At the r²SCAN level, Rb2Sn2SbBi (space group P3m1) shows an a of 4.514 Å, a c lattice constant of 13.67 Å, a ρ of 5.087 g/cc and a mean nearest-neighbour distance of 3.218 Å.